First-principles data

ZrC [Fm-3m, no. 225] (tensile axis ∥ [110], all other σij = 0) was studied in r2SCAN (remark: past the first instability in r2SCAN), where its length of the most stretched Zr–C bond at 15% tensile strain equals 2.517 Å, its length of the most stretched Zr–C bond at 17.5% tensile strain equals 2.547 Å, its length of the most stretched Zr–C bond at 20% tensile strain equals 2.578 Å, its length of the most stretched Zr–C bond at 22.5% tensile strain equals 2.609 Å, its length of the most stretched Zr–C bond at 25% tensile strain equals 2.641 Å and its length of the most stretched Zr–C bond at 27.5% tensile strain equals 2.672 Å.